When Sn<sub>3</sub>W<sub>2</sub>O<sub>9</sub> in P2<sub>1</sub>/c, No. 14 (element: O) is calculated with HSE06, with a core hole, the range of the O 1s binding energies over the sites in HSE06 is 0.84 eV. When BaZnO2 in P3121 is calculated with HSE06, with a core hole, the range of the O 1s binding energies over the sites in HSE06 is 0.00 eV. When La<sub>12</sub>Sc<sub>7</sub>Ga<sub>12</sub>SbO<sub>48</sub> in R-3, No. 148 (element: O) is calculated with HSE06, with a core hole, the range of the O 1s binding energies over the sites in HSE06 is 0.19 eV.